crystal  case  functional  remark  ⁶⁷Zn quadrupole coupling C_Q (eQV_zz/h) [MHz]
a-InGaZnO4 (cooling rate 3 K/ps)  Zn atom (bonded to 4 O; 3.74 Å from the defect) at an O vacancy (charge 0; the missing O was bonded to 1 In, 1 Ga and 2 Zn; nearest metals Ga at 1.6 Å, Zn at 1.9 Å, Zn at 2.5 Å, In at 2.5 Å and Ga at 3.5 Å)  HSE06 on r2SCAN geometries  such values missed their lab check; a learned potential made the glass  27.2